First-principles data

With DD-PBE0 on HSE06 geometries, we obtain for Ga on Zr's site next to a vacancy of O in monoclinic ZrO2 (P21/c) (charge +2, spin 1/2, on the O site with 3 Zr at a mean 2.09 Å, about C1 symmetry, nucleus: Zr with 7 O at 2.04 to 2.30 Å, 4.47 Å from the atom with the most spin) (remark: the isotropic part is numerically unsure by about 3 MHz; the isotropic part lacks core polarization) an isotropic component of the ⁹¹Zr hyperfine tensor of -1.55 MHz.
Calculations on the S–S complex (S_O–S_O) in monoclinic HfO₂ (P2₁/c, monoclinic) (charge -1, spin 1/2, on the O site with 3 Hf at a mean 2.08 Å and the O site with 3 Hf at a mean 2.08 Å, about C1 symmetry, nucleus: O with 4 Hf at 2.11 to 2.26 Å, 2.11 Å from the atom with the most spin) with r2SCAN on HSE06 geometries (remark: in a test radical the isotropic part was over 25% off the all-electron value) yield a ¹⁷O isotropic hyperfine coupling constant of -10.3 MHz and an A_dip(¹⁷O) (A∥ = A_iso + 2A_dip) of -6.46 MHz.